ωB97M-V//ωB97X-D3(BJ) gives gaseous GeF4(OMe2) (name: (dimethyl ether)tetrafluorogermanium) an O(2p) character of the hole left by vertical ionisation of 64 %, a H(1s) character of the hole left by vertical ionisation of 21 %, a C(2p) character of the hole left by vertical ionisation of 10 %, a F(2p) character of the hole left by vertical ionisation of 4 % and an rms radius of the hole orbital for vertical ionization of 1.5 Å.
ωB97M-V//ωB97X-D3(BJ) predicts that gaseous BOF (name: fluorooxoboron) has an O(2p) character of the hole left by vertical ionisation of 78 %, a B(2p) character of the hole left by vertical ionisation of 12 %, a F(2p) character of the hole left by vertical ionisation of 7 % and an rms radius of the hole orbital for vertical ionization of 1.1 Å.
ωB97M-V//ωB97X-D3(BJ) gives gaseous ClO2 (name: chlorine dioxide) an O(2p) character of the hole left by vertical ionisation of 61 %, a Cl(3p) character of the hole left by vertical ionisation of 38 % and an rms radius of the hole orbital for vertical ionization of 1.4 Å.
ωB97M-V//ωB97X-D3(BJ) predicts that gaseous InMe2(OtBu) (name: (tert-butoxo)dimethylindium) has an O(2p) character of the hole left by vertical ionisation of 72 %, a C(2p) character of the hole left by vertical ionisation of 17 % and an rms radius of the hole orbital for vertical ionization of 1.4 Å.
ωB97M-V//ωB97X-D3(BJ) gives gaseous CrO2 (name: chromium dioxide) (remark: spin-contaminated) an O(2p) character of the hole left by vertical ionisation of 66 %, a Cr(3d) character of the hole left by vertical ionisation of 28 %, a fraction of the vertically ionized orbital outside the occupied free-atom shells of 5 % and an rms radius of the hole orbital for vertical ionization of 1.5 Å.
ωB97M-V//ωB97X-D3(BJ) predicts that gaseous SnH3(OH) (name: trihydrido(hydroxo)tin) has an O(2p) character of the hole left by vertical ionisation of 69 %, a H(1s) character of the hole left by vertical ionisation of 25 %, a Sn(5p) character of the hole left by vertical ionisation of 4 % and an rms radius of the hole orbital for vertical ionization of 1.7 Å.
ωB97M-V//ωB97X-D3(BJ) predicts that gaseous GaCl2(OMe) (name: dichloro(methoxo)gallium) has an O(2p) character of the hole left by vertical ionisation of 71 %, a H(1s) character of the hole left by vertical ionisation of 13 %, a C(2p) character of the hole left by vertical ionisation of 7 %, a Cl(3p) character of the hole left by vertical ionisation of 5 % and an rms radius of the hole orbital for vertical ionization of 1.5 Å.
ωB97M-V//ωB97X-D3(BJ) predicts that gaseous AlCl2(OCH2CF3) (name: dichloro(2,2,2-trifluoroethoxo)aluminium) has an O(2p) character of the hole left by vertical ionisation of 51 %, a Cl(3p) character of the hole left by vertical ionisation of 36 %, a H(1s) character of the hole left by vertical ionisation of 7 % and an rms radius of the hole orbital for vertical ionization of 2.1 Å.